{"formula": "ScAl", "sg": "#221", "case": "Fe dissolved, rich limits set by the pure elements or spontaneous vacancies, ignoring other compounds", "xc": "RPBE on r2SCAN geometries", "remark": "the same calculation in r2SCAN missed its lab check; may not be converged with the cell's size; this route is in doubt", "Q (V_Sc mechanism, equilibrium, Sc-rich, from the most stable site) [eV]": 3.75, "Q (V_Sc mechanism, equilibrium, Al-rich, from the most stable site) [eV]": 1.24}